Simulation summary

Formula  Space group  System  Theory  Remark  Result
B2 CoFe  Pm-3m, no. 221  biaxially strained by +2% in the (001) plane, cell otherwise fixed  SevenNet-l3i5 (machine-learned potential)  without LO-TO splitting  highest zone-center phonon 162 cm⁻¹
KLi2AuO2  Imm2  -  DFT-PBE  doubtful  hole mass (harmonic mean over directions) 2.014 m_e
ZrNbC2  Pmmn, no. 59  -  DFT-PBE  doubtful: it includes the strain energy of another functional's geometry  formation energy -0.78 eV per atom
YAlN2  R-3m, no. 166  -  DFT-PBEsol  -  static dielectric constant 34.2
CO2  Fd-3m, no. 227  -  GW (G0W0@PBE)  -  theoretical band gap 6.45 eV
HfSi5N8  Pm, no. 6  -  GFN1-xTB (tight binding)  -  volume 12.0 Å³ per atom
Rb4K2Fe2O5  C2/m, no. 12  -  DFT-r2SCAN  -  magnetic moment 0.00 μB per atom
Si4GeCSn2  Cm  +0.75% biaxial strain in the (001) plane  DFT-r2SCAN  -  longest distance from C to its first shell of neighbours 1.969 Å; strain normal to the (001) plane -0.528 %
ZnIn2S4  -  free-standing 2D crystal, isotropic in-plane strain of -2.4%  PET-MAD-S 1.6 (machine-learned potential)  without LO-TO splitting  highest zone-center phonon 395 cm⁻¹
VNb5N6  P-6m2, no. 187  +2% isotropic strain within the (11-20) plane  DFT-PBE  -  volume 10.7 Å³ per atom
KYTi2O6  Amm2, no. 38  -  DFT-PBEsol  -  volume 11.6 Å³ per atom
Y2ScInN4  Cm, no. 8  under uniaxial strain of -2.25% in the [100] direction  DFT-PBE  -  lattice constant a 10.90 Å; lattice constant b 3.390 Å; lattice constant c 5.875 Å; density 6.096 g/cm³; mean distance to the nearest neighbour 2.310 Å; shortest distance from Sc to its first shell of neighbours 2.236 Å
Sr2SiCO6  R32  -  DFT-PBE  -  electron effective mass 0.67 electron masses
TaMoS3Se  P3m1, no. 156  +0.5% isotropic strain within the (0001) plane  rev-vdW-DF2  -  density of states within about 0.2 eV of the Fermi level 0.445 states/eV per atom
CoGe2  Cmce, no. 64  +1% isotropic strain within the (001) plane  DFT-PBEsol  -  volume 14.2 Å³ per atom
GeSb2S4  I-4m2, no. 119  -  SevenNet-0 (machine-learned potential)  without LO-TO splitting  highest zone-center phonon 214 cm⁻¹